crystal & space group & functional & result \\
\hline
MnSc2VO6 (manganese scandium vanadium oxide) & #1 & r2SCAN+U & hole mass along an axis tilted 2° from [1−1−1] 2.3 m₀; hole mass along an axis tilted 14° from [11−1] 25 m₀; hole mass along an axis tilted 18° from [1−11] 47 m₀ \\
MgSb2Te4 & #12 & r2SCAN+rVV10 & effective hole mass along a direction tilted 4° from the c axis 0.33 m₀; m*_h,b 0.40 m₀; effective mass of holes at 4° to the bc-plane normal 0.54 m₀ \\
UMo2O8 & Pban & r2SCAN+U & m*_h,a 0.84 m₀ \\
Cs2AgCuCl4 (cesium silver copper chloride) & #70 & r2SCAN+rVV10 & m*_h,a 10 m₀ \\
Sc2PuI6 (scandium plutonium iodide) & #12 & r2SCAN+rVV10 & m*_h,a 0.83 m₀; m*_h,b 1.4 m₀ \\
ordered CuIn0.5Ga0.5TeSe & #5 & r2SCAN+rVV10 & m*_h,a 0.35 m₀; m*_h,b 0.67 m₀; out-of-plane hole effective mass (⊥ ab) 1.1 m₀ \\
C18H48Ge5 & R3 & r2SCAN+rVV10 & hole eff. mass (ab plane) 14 m₀; c-axis hole mass m_h,c 11 m₀ \\
TcKBr6Cl & #1 & r2SCAN+rVV10 & hole mass along an axis tilted 18° from [1−10] 3.2 m₀; hole mass along an axis tilted 19° from [10−1] 4.2 m₀; hole mass along an axis tilted 8° from [111] 47 m₀ \\
Li3SrVN3 (lithium strontium vanadium nitride) & #148 & r2SCAN meta-GGA & hole eff. mass (ab plane) 18 m₀ \\
RbLiCdSe2 & I-4m2 & r2SCAN+rVV10 & hole eff. mass (ab plane) 3.3 m₀; c-axis hole mass m_h,c 0.37 m₀ \\
mercury(II) metavanadate & #61 & r2SCAN meta-GGA & m*_h,a 1.3 m₀; m*_h,b 1.5 m₀; c-axis hole mass m_h,c 3.1 m₀ \\
In2Sn3Br8 (indium tin bromide) & #12 & r2SCAN+rVV10 & hole effective mass at 19° from the a axis 0.39 m₀; hole effective mass at 19° from the normal to the ab plane 0.90 m₀; m*_h,b 4.7 m₀ \\